Compound  Case  Functional  Remark  Bader charge on Zr in the ground state [e]  Final-state Bader charge of Zr, including the core-hole charge [e]
pristine (-111) facet of m-ZrO2  surface Zr atom (bonded to 7 O, and to Cl of the adsorbate; 1.4 Å below the adsorbate-free surface's top heavy atom) beside the adsorbed product of the step HfCl3* → HfCl2* + Cl* (earlier: HfCl4 dissociates at its bond to Cl), at a coverage of 0.75/nm²  r²SCAN on r²SCAN+rVV10 geometries  the product may have lower forms  2.63  2.67